{"compound": "InAl2Sb3", "space_group": "C2", "system": "(100) surface, 13.3 Å film", "method": "PBEsol+D3", "electron affinity [eV]": 3.9}
{"compound": "CdVO3", "space_group": "Pnma", "system": "(100) surface, 14.3 Å film", "method": "r²SCAN", "electron affinity [eV]": 3.5}
{"compound": "YbMgGe", "space_group": "Pnma", "system": "(100) surface, 14.4 Å film", "method": "r²SCAN", "remark": "4f levels left out", "electron affinity [eV]": 2.0}
{"compound": "ZrGe2O6", "system": "(10-11)-oriented slab, thickness t ≈ 12 Å (ordered-cell indices)", "method": "GGA-PBEsol", "electron affinity [eV]": 3.9}
{"compound": "In3GaSe3S", "system": "nanosheet", "method": "GGA-PBEsol", "electron affinity [eV]": 4.4}
{"compound": "Hf2N2Se", "space_group": "Immm", "system": "(100) surface, 12.4 Å film", "method": "TM", "electron affinity [eV]": 3.2}
{"compound": "strontium titanium oxide", "space_group": "P21/m, #11", "system": "(010) surface plane, 7.7-Å-thick slab", "method": "GGA-PBEsol", "electron affinity [eV]": 1.6, "experiment": "SrTiO3 (Pm-3m): electron affinity = 3.9 eV"}
{"compound": "Hf2Zr3S7Se3", "system": "nanosheet", "method": "GGA-PBEsol", "remark": "doubtful: it relaxed to a cell whose proportions differ from the given one's by over 8%", "electron affinity [eV]": 5.2}
{"compound": "Rb2MgZn2Se4", "space_group": "C2/m", "system": "(010) surface, 8.0 Å film", "method": "GGA-PBEsol", "electron affinity [eV]": 3.0}
{"compound": "Cs2ZrCl4Br2", "space_group": "C2/m, #12", "system": "(110) surface plane, 12.7-Å-thick slab", "method": "r²SCAN", "electron affinity [eV]": 2.6}
{"compound": "K2PdS2", "space_group": "Immm, #71", "system": "(100) surface plane, 7.2-Å-thick slab", "method": "GGA-PBEsol", "electron affinity [eV]": 2.5}
{"compound": "wurtzite aluminium arsenide", "system": "(11-20) surface plane, 10.0-Å-thick slab", "method": "GGA-PBEsol", "electron affinity [eV]": 4.0, "experiment": "AlAs (zincblende, F-43m): electron affinity = 3.5 eV (298 K)"}
{"compound": "cobalt(II) pyrovanadate", "space_group": "C2/m, #12", "system": "(010) surface plane, 12.7-Å-thick slab", "method": "r²SCAN", "electron affinity [eV]": 4.9}
{"compound": "hexagonal LaBr3", "space_group": "P63/m", "system": "(0001) surface, 15.6 Å film", "method": "GGA-PBEsol", "electron affinity [eV]": 3.4}
{"compound": "Sn3S4Se2", "system": "nanosheet", "method": "rSCAN", "electron affinity [eV]": 5.3}
{"compound": "SrI2", "space_group": "Pbca", "system": "(010) surface, 7.6 Å film", "method": "HSE", "electron affinity [eV]": 2.4}